Computed values

crystal	space group	functional	result
C8H12F6N4O6S2Zn	P-1	r2SCAN+rVV10	minimum carbon–hydrogen bond distance d_min 1.08 Å; minimum carbon–nitrogen bond distance d_min 1.16 Å; minimum carbon–fluorine bond distance d_min 1.33 Å; minimum oxygen–sulfur bond distance d_min 1.44 Å; minimum zinc–nitrogen bond distance d_min 1.98 Å
Ba2CuZnFe2F14	C2/c	r2SCAN+U	minimum copper–fluorine bond distance d_min 1.91 Å; minimum iron–fluorine bond distance d_min 1.92 Å; minimum zinc–fluorine bond distance d_min 2.07 Å; minimum barium–fluorine bond distance d_min 2.64 Å
Mn7Co	Im-3m	DFT-r2SCAN	minimum manganese–cobalt bond distance d_min 2.62 Å; nearest-neighbour Mn–Mn distance 2.62 Å
LaSiP3	Pna21	DFT-r2SCAN	minimum silicon–phosphorus bond distance d_min 2.19 Å; nearest-neighbour P–P distance 2.25 Å; minimum lanthanum–phosphorus bond distance d_min 2.98 Å
(C4H4N2)(C2I2F4)	P-1	r2SCAN+rVV10	minimum carbon–hydrogen bond distance d_min 1.08 Å; minimum carbon–nitrogen bond distance d_min 1.33 Å; minimum carbon–fluorine bond distance d_min 1.35 Å; minimum carbon–iodine bond distance d_min 2.18 Å
Ag5Hg4P8Cl5	C2/m	DFT-r2SCAN	nearest-neighbour P–P distance 2.19 Å; minimum silver–phosphorus bond distance d_min 2.41 Å; minimum mercury–phosphorus bond distance d_min 2.44 Å; minimum silver–chlorine bond distance d_min 2.70 Å; minimum mercury–chlorine bond distance d_min 2.90 Å
cubic Li3Bi	Fm-3m	DFT-r2SCAN	minimum lithium–bismuth bond distance d_min 2.90 Å; nearest-neighbour Li–Li distance 2.90 Å
LiNpClF4	C2/m	r2SCAN+U	minimum lithium–fluorine bond distance d_min 1.82 Å; minimum neptunium–fluorine bond distance d_min 2.12 Å; minimum neptunium–chlorine bond distance d_min 2.74 Å
CuPaSe3	Cmcm	DFT-r2SCAN	minimum copper–selenium bond distance d_min 2.38 Å; minimum protactinium–selenium bond distance d_min 2.82 Å
La2Ir3AlSi4	P-4m2	DFT-r2SCAN	minimum iridium–silicon bond distance d_min 2.43 Å; minimum aluminum–silicon bond distance d_min 2.55 Å; minimum lanthanum–silicon bond distance d_min 3.20 Å
Sr3Cu2Cd2Sb4	P-3m1	r2SCAN+rVV10	minimum copper–antimony bond distance d_min 2.65 Å; minimum cadmium–antimony bond distance d_min 2.83 Å; minimum strontium–antimony bond distance d_min 3.32 Å
double perovskite Ba2YReO6	-	DFT-r2SCAN	minimum rhenium–oxygen bond distance d_min 1.97 Å; minimum yttrium–oxygen bond distance d_min 2.23 Å; minimum barium–oxygen bond distance d_min 2.97 Å
Cu2Mn2O7	C2/c	r2SCAN+U	minimum manganese–oxygen bond distance d_min 1.63 Å; minimum copper–oxygen bond distance d_min 1.92 Å
Rb3U2NpSe6	C2/m	r2SCAN+rVV10	minimum neptunium–selenium bond distance d_min 2.97 Å; minimum uranium–selenium bond distance d_min 2.97 Å; minimum rubidium–selenium bond distance d_min 3.43 Å
Tl4HgI6	P4/mnc	r2SCAN+rVV10	minimum mercury–iodine bond distance d_min 2.71 Å; minimum thallium–iodine bond distance d_min 3.48 Å
MnInSn2S5	P21	r2SCAN+rVV10	minimum manganese–sulfur bond distance d_min 2.32 Å; minimum tin–sulfur bond distance d_min 2.51 Å; minimum indium–sulfur bond distance d_min 2.56 Å
C18H18AuN6NaO2S6	P-1	r2SCAN+rVV10	minimum carbon–hydrogen bond distance d_min 1.08 Å; minimum carbon–oxygen bond distance d_min 1.23 Å; minimum carbon–nitrogen bond distance d_min 1.34 Å; nearest-neighbour C–C distance 1.38 Å; minimum nitrogen–sulfur bond distance d_min 1.61 Å; minimum carbon–sulfur bond distance d_min 1.75 Å
LaCuSi2	Cmcm	DFT-r2SCAN	nearest-neighbour Si–Si distance 2.39 Å; minimum copper–silicon bond distance d_min 2.42 Å; minimum lanthanum–silicon bond distance d_min 3.18 Å
Ba8PtAg2In	P2/m	DFT-r2SCAN	minimum barium–platinum bond distance d_min 3.12 Å; minimum barium–silver bond distance d_min 3.38 Å; minimum barium–indium bond distance d_min 3.45 Å
C12H11N3O4	P21	r2SCAN+rVV10	minimum hydrogen–nitrogen bond distance d_min 1.02 Å; minimum carbon–hydrogen bond distance d_min 1.08 Å; minimum oxygen–nitrogen bond distance d_min 1.23 Å; minimum carbon–oxygen bond distance d_min 1.26 Å; minimum carbon–nitrogen bond distance d_min 1.33 Å; nearest-neighbour C–C distance 1.37 Å
ZnFe2F6	P42/mnm	r2SCAN+U	minimum zinc–fluorine bond distance d_min 1.99 Å; minimum iron–fluorine bond distance d_min 2.01 Å
AcHfIrO6	P312	DFT-r2SCAN	minimum iridium–oxygen bond distance d_min 1.98 Å; minimum hafnium–oxygen bond distance d_min 2.08 Å; minimum actinium–oxygen bond distance d_min 2.53 Å
Ba2PdAg3In4	P-4m2	DFT-r2SCAN	minimum silver–indium bond distance d_min 2.73 Å; minimum palladium–indium bond distance d_min 2.73 Å; minimum barium–palladium bond distance d_min 3.64 Å
FeCo3	P4/mmm	DFT-r2SCAN	nearest-neighbour Co–Co distance 2.42 Å; minimum iron–cobalt bond distance d_min 2.44 Å